First-principles data

Crystal  Case  Functional  Maximum Hirshfeld net spin (α − β) at any one fluorine centre  Hirshfeld spin population on the bis(trimethylsilyl)amido ligand
gaseous MoF5(hmds)⁻  doublet, anion of: (bis(trimethylsilyl)amido)pentafluoromolybdenum  ωB97X-D3(BJ)  0.05  0.02